DFT results

Calculations on the neutral point defect La_i in TlLa2NaTe4 (P2/m) (32-atom supercell) with r²SCAN yield a largest shift of a host atom of 3.100 Å.

With PBEsol, we obtain for the point defect P_N (site 2 of 3) in Mo2Nb2CN3 (P2/m) (1 in every 12 substituted) a substitution energy of 3.53 eV.